Compound	Space group	Case	Method	Remark	Result
HO<sub>2</sub>⁻-mediated Si–H bond oxidation of the SiGe model cluster Si(GeH<sub>3</sub>)<sub>2</sub>(OH)–H in aqueous solution	-	3 additional explicit water molecules, 1 M etchant, stepwise oxidation	ωB97M-V/SMD//B3LYP-D4	this method missed its lab check	ΔE<sub>elec</sub> of the reactant complex vs. separated reactants -69.4 kJ/mol; electronic energy of the first transition state (Si-O bond formation) relative to the separated reactants -46.4 kJ/mol; adduct-intermediate electronic energy measured from the reactants at infinite separation -66.6 kJ/mol; ΔE<sub>elec</sub> of the product complex vs. separated reactants -510.8 kJ/mol
amorphous In-Zn oxide (In:Zn = 1:5)	-	Zn atom (bonded to 4 O; 3.72 Å from the defect) at an O vacancy holding one H (charge +1; as H on metal; the missing O was bonded to 4 Zn; nearest metals Zn at 1.9 Å, Zn at 2.0 Å, Zn at 2.0 Å, Zn at 2.8 Å and Zn at 3.1 Å)	DFT (r2SCAN)	not checked against measurements; a learned potential made the glass; without the cell's charged background, about 0.2 eV higher per unit of positive charge; with the core hole its sign may differ	initial-state Zn 1s core-level shift (CLS) from the mean Zn binding energy in the defect-free film 0.12 eV; defect-induced initial-state shift in the Zn 1s binding energy of the same atom 0.08 eV
substrate-free Hf<sub>0.5</sub>Zr<sub>0.5</sub>O<sub>2</sub> film 8 cation layers thick, cut parallel to the (112) plane of the tetragonal P42/nmc crystal	-	indexed with a = 3.6 Å, b = 3.6 Å, c = 5.2 Å, alternating Hf/Zr layers, coverage of 1 H<sub>2</sub>O per 37 Å² surface cell on each side	r2SCAN on r2SCAN+rVV10 geometries	the same calculation in r2SCAN+rVV10 missed its lab check; it may have no barrier to the lower form; rough, as the bare film leaves this phase; only metastable	energy of adsorption on the initially bare film, per H<sub>2</sub>O (negative when energetically favoured) -1.932 eV
Ga on Al's site near the interface of amorphous Al2O3 on amorphous InGaZnO4	-	1.8 Å into the amorphous Al2O3 from interface 1, at a site bonded to 4 O	hybrid DFT (HSE06)	one site in one model	net spin moment, q = 0 0.00 μ_B; nearest-neighbour distance of the Ga atom (Ga–O), q = 0 1.84 Å; IAO charge on the gallium atom (q = 0) 1.20 e
TiAl	P4/mmm	hydrogen trapped by the titanium vacancy, hydrogen with 3 Ti and 2 Al in its coordination shell	RPBE on rescaled r2SCAN geometries	not checked against measurements; run without spin, though r2SCAN would give the crystal moments	binding energy E<sub>b</sub> between the vacancy and the H interstitial (zero-point vibrations omitted, positive if binding is favourable) 0.21 eV; H–vacancy binding energy (relative to interstitial H, positive for attraction, with r2SCAN ZPE correction) 0.21 eV
the aqueous equilibrium [Hf(OH)2(H2O)6]²⁺ ⇌ [Hf(OH)3(H2O)4]⁺ + H2O + H⁺	-	-	PBE0-D3(BJ)/SMD//B3LYP-D4 with 12 explicit outer waters	the same calculation in ωB97M-V/SMD missed its lab check; the method's mean absolute error on like measurements is 2.2 log units	acid ionization constant (pK_a) at 25 °C -0.7
rock salt GaN with Be on 8.33% of the cation sites and O on 8.33% of the anion sites	-	stress-free, one quasi-random Ga44Be4N44O4 cell	DFT (r2SCAN)	the same calculation in r2SCAN+rVV10 missed its lab check	energy difference from the wurtzite phase, E − E<sub>wurtzite</sub> 880.9 meV per formula unit
monoclinic Ga<sub>2</sub>O<sub>3</sub>	-	vacant O lattice site, orientation-averaged, tetracoordinated oxygen site, charge-neutral, 1×10²⁶ defects/m³	r2SCAN + T-matrix and Boltzmann transport	this method missed its lab check; a lower structure may have been missed; this charge state may not be the stable one	phonon thermal conductivity at 300 K with mean free paths limited to 20 nm by boundary scattering 5.37 W m-1 K-1; phonon thermal conductivity at 300 K with mean free paths limited to 100 nm by boundary scattering 8.28 W m-1 K-1; phonon thermal conductivity at 300 K with mean free paths limited to 1000 nm by boundary scattering 12.3 W m-1 K-1
elementary step *HI → *H + *I on the Al/Co-terminated (110) surface of CoAl	-	-	harmonic transition-state theory on r2SCAN+rVV10//rev-vdW-DF2	the same calculation in rev-vdW-DF2 missed its lab check on barriers; the saddle is mainly another motion than the bond's breaking; the slab's lower magnetic state isn't used	log10 k<sub>f</sub>(200 °C) in s⁻¹ 12.2; log10 k<sub>f</sub>(300 °C) in s⁻¹ 12.2; log10 k<sub>f</sub>(400 °C) in s⁻¹ 12.3; log10 k<sub>b</sub> (s⁻¹ per site, unit coverages) at 300 °C -9.0; base-10 logarithm of the reactive sticking coefficient at 300 °C 0.0
CH<sub>3</sub>NCH<sub>2</sub> on the (111) surface of copper	-	-	rev-vdW-DF2	this method missed its lab check	surface binding energy of the adsorbate, E<sub>b</sub> (negative if bound) -0.78 eV; formation energy (gas-phase references: CH<sub>4</sub>, NH<sub>3</sub>, H<sub>2</sub>) 2.33 eV
Ru(CH<sub>3</sub>NC(CH<sub>3</sub>)NCH<sub>2</sub>)(ads) on Ru(10-11)	-	-	rev-vdW-DF2	-	shortest bond from adsorbate Ru to surface Ru 2.46 Å; shortest C–Ru bond length between adsorbate and surface 2.13 Å; shortest N–Ru bond length between adsorbate and surface 2.08 Å; longest carbon-nitrogen bond length in the adsorbate 1.47 Å; C–C bond length in the adsorbate 1.50 Å; intramolecular Ru–N bond length of the adsorbed species 2.08 Å
monoclinic HfO2(010) between Pt(111) electrodes	-	Hf atom (bonded to 6 O at 1.99 to 2.28 Å; 3.2 Å into the monoclinic HfO2(010) from the electrode's outer plane) in a stack	r2SCAN ΔSCF	atoms' shifts narrowly missed their lab check; one small model of the interface; the shift's zero is unsure by a few tenths of an eV; the frozen core made Hf's shifts 21% too large in test molecules	Hf 4f CLS vs. mean BE in m-HfO<sub>2</sub>(010) at 3–5.5 Å from the metal -0.82 eV
melt-quenched amorphous InGaZnO<sub>4</sub> (quench rate 270 K/ps)	-	Ga atom (bonded to 4 O; 3.58 Å from the defect) at an O vacancy holding one H (charge +1; as H on metal; the missing O was bonded to 1 In, 1 Ga and 1 Zn; nearest metals Ga at 2.0 Å, In at 2.1 Å, Zn at 2.7 Å, In at 3.1 Å and Ga at 3.4 Å)	DFT (r2SCAN)	such values missed their lab check; a learned potential made the glass	quadrupole interaction constant C_Q of the ⁷¹Ga nucleus 11.9 MHz; η (EFG) 0.70
amorphous SiO<sub>2</sub> with a surface OH density of 4.1 nm⁻²	-	band of the bend of SiH bonded to two Cl and O (the lower in wavenumber of 2 such; one mode per cell) at the reacting site before the step O-SiHCl2* + H2O → O-SiHCl(OH)* + HCl (earlier: SiHCl3 binds at O-H and loses Cl as HCl), 1.5 nm² per periodic cell	r2SCAN+rVV10	such values missed their lab check in r2SCAN+rVV10; one small patch, and a learned potential made the glass	harmonic frequency 811 cm-1
CO adsorbed on Co/Si-terminated CoSi(100) precovered with 3.8 CO per nm²	-	slab cell with a surface area of 1.56 nm²	rev-vdW-DF2	this method missed its lab check on clean surfaces; the clean surface's cell may differ in width	E<sub>ads</sub> − E<sub>ads</sub>(clean surface), positive if weaker 0.01 eV
AlAs	-	pair made of silicon substituting for aluminum and oxygen substituting for arsenic (Si<sub>Al</sub>–O<sub>As</sub>), charge +1, C3v symmetry, local vibrational mode: the 5th highest of 5, 2-fold degenerate, in a phonon gap	DFT (r2SCAN)	its lab check passed, but had no case like this	harmonic vibrational frequency 240 cm-1; harmonic wavenumber after ¹⁶O → ¹⁸O isotopic substitution of the defect's oxygen 238 cm-1
bare cubic TaN(100), distorted	-	reaction Ru(dmpd)2 → C14H21Ru* + H* (by C-H scission, on the surface's metal atoms; Ru(dmpd)2 = bis(2,4-dimethylpentadienyl)ruthenium), 1.54 nm² supercell, gas pressure 10 Pa	transition-state theory on rev-vdW-DF2//r2SCAN+rVV10	this method missed its lab check on sticking probabilities; its electronic state is in doubt; other bonds change too; the ideal slab's distortion is peculiar to this cell	log10 of the rate constant of the reverse reaction in s⁻¹ at 250 °C 5.0; log10 of the reaction probability per surface collision at 250 °C 0.0
Cl on O's site in a stack of amorphous Al2O3 between W(110) electrodes with 6.2 more O per nm²	-	1.8 Å from the electrode's outer plane at interface 1, at a site bonded to 1 Al + 3 W, 8.8×10¹³ per cm²	LAK	one site in one model; the defect moves or rebonds away from this site; unstable Bader basins	electron transfer to the electrode from the defect (QTAIM/Bader), number of electrons 0.69; Bader charge of the Cl atom -0.76 e
Sc9Ni5Ge8	Immm	r2SCAN structure, axes a < b < c	LAK	-	ρλ along the a axis at constant λ 14.2 ×10⁻¹⁶ Ω m²; product of bulk resistivity and electron mean free path for current along b, with constant mean free path 37.7 ×10⁻¹⁶ Ω m²; product of bulk resistivity and electron mean free path for current along c, with constant mean free path 59.4 ×10⁻¹⁶ Ω m²; ratio λ/⟨σ⟩ of mean free path to direction-averaged conductivity (constant λ) 26.4 ×10⁻¹⁶ Ω m²
Si(110), with one H on each top Si atom	-	reaction Si-H* + MoO2Cl2 → Si-Cl* + MoHO2Cl, 1.25 nm² cell, gas at 10 Pa	transition-state theory on optB88-vdW//r2SCAN+rVV10	r2SCAN+rVV10 missed its lab check on sticking probabilities; with estimated vibrations	log10(r<sub>net</sub> / s⁻¹) per site at 150 °C, competing reactions neglected -11.8; log10(r<sub>net</sub> / s⁻¹) per site at 250 °C, competing reactions neglected -9.6; log10(r<sub>net</sub> / s⁻¹) per site at 350 °C, competing reactions neglected -8.1; log10(r<sub>net</sub> / s⁻¹) per site at 450 °C, competing reactions neglected -7.0
MoF6 adsorbed on TiN(111), with a full layer of NH in the places of the next N	-	coverage 1.08 per nm², intact	r2SCAN+rVV10	an idealized termination	net charge of the adsorbed species by Bader partitioning -0.92 e; ΔΦ 3.21 eV; absolute Hirshfeld spin moment of the adsorbate 0.95 μ_B
ZrO<sub>2</sub>:Be (9.38 cat%) in the monoclinic P21/c phase with compensating V_O on 4.69% of sites	-	zero stress, one Zr<sub>29</sub>Be<sub>3</sub>O<sub>61</sub> special quasirandom structure (SQS)	r2SCAN+rVV10	not checked against measurements; a more distorted form of the stress-free polar phase is lower	total energy difference with respect to the polar Pca2_1 polymorph -51.8 meV per formula unit
monoclinic HfO2	P21/c	Re on Hf's site, net spin 1 μB at charge +2 and 2 μB at charge +1	hybrid DFT (HSE06)	such barriers missed their lab check, and real ones can be far lower	classical electron trapping barrier from configuration-coordinate potential energy curves, defect charge +2 before capture 1.96 eV; Marcus-theory energy barrier to electron capture, initial charge +2 2.14 eV
the reaction ZnCl2* → ZnCl* + Cl* on Ir(111)	-	-	rev-vdW-DF2	-	Zn-Cl bond length in the transition state (breaking bond) 3.54 Å; magnitude of the imaginary vibrational wavenumber at the saddle point, slab kept rigid 29 cm-1; q<sub>Bader</sub>(ads) at the TS -0.15 e; zero-point vibrational energy correction to the forward reaction barrier -0.01 eV
gas-phase dissociative electron attachment e⁻ + GeMe3(StBu) → GeMe2(StBu) + CH3⁻	-	-	r2SCAN-D4//ωB97X-D3(BJ)	not checked against measurements	thermochemical threshold E<sub>th</sub>(0 K) 3.13 eV
P6_3mc GaN with a substitutional Sn_Ga concentration of 6.1×10²⁰ cm⁻³ (1.39% of Ga sites)	-	non-SOC calculation, ordered array of neutral impurities, host at its undoped r2SCAN lattice constants	LAK on r2SCAN geometries	not checked against measurements	band velocity at E<sub>F</sub> normalised to the undoped value after correction for band folding by the dopant array 0.95; spectral weight of the unfolded band at the Fermi surface 87 %; contribution of tin orbitals to the band on the Fermi surface (FS) 5.1 %; percentage contribution of the replaced atom to the undoped band at the Fermi level 0.5 %
gas-phase dissociation TeCl(NMe2) → Te(NMe2) + Cl	-	-	PBE0-D3(BJ)//ωB97X-D3(BJ)	not checked against measurements	bond dissociation energy D_0 2.74 eV
corundum (Al<sub>2</sub>O<sub>3</sub>)	-	interstitial carbon atom (C<sub>i</sub>), charge 0, C1 symmetry, local vibrational mode: the 2nd highest of 2, an asymmetric Al-C-Al stretch	RPBE at r2SCAN's lattice	its lab check passed, but had no case like this	harmonic vibrational frequency 960 cm-1
Sn-on-Nb substitutional defect at the 180° ferroelectric domain wall parallel to (11-20) in R3c LiNbO<sub>3</sub>	-	Y wall, q = -1, defect at rhombohedral fractional coordinates (0.5, 0.5, 0.5) of the non-polar parent, wall area per defect 82 Å²	PBEsol on r2SCAN+rVV10 geometries	not checked against measurements; uncorrected for its images' field, which can attract the wall	trapping energy of the defect at the domain wall, positive if attractive 0.138 eV; abs(ΔE) between the two domains 0.001 eV
am-In<sub>2</sub>O<sub>3</sub>	-	In atom (neighbours O at 2.03, 2.05, 2.06 and 2.12 Å; nearest metal In at 3.33 Å; 2.32 Å from the defect) at an O vacancy (charge +2; the missing O was bonded to 4 In; nearest metals In at 2.2 Å, In at 2.3 Å, In at 2.3 Å, In at 2.7 Å and In at 3.6 Å)	LAK on r2SCAN geometries	such values missed their lab check, which had only other elements; a learned potential made the glass; includes a lasting rearrangement of the glass	¹¹⁵In C_Q 165 MHz; η (EFG) 0.24
InAs	P6<sub>3</sub>mc	twin-like I3 (T2) stacking fault on (0001) planes	PBEsol on r2SCAN geometries	-	potential energy offset for electrons across the fault, cation-face side minus anion-face side -0.016 eV
a-Si:H with 10 at.% H (H<sub>12</sub>Si<sub>108</sub> model)	-	one H2 molecule, most stable location in one simulation box, center-to-nearest-atom distance in undisturbed glass: 2.51 Å, shortest H···H contact: 2.24 Å	rev-vdW-DF2 on r2SCAN+rVV10 geometries	not checked against measurements; a learned potential made the glass; bonds of the glass change	incorporation energy relative to the isolated gas species (negative if bound) 0.15 eV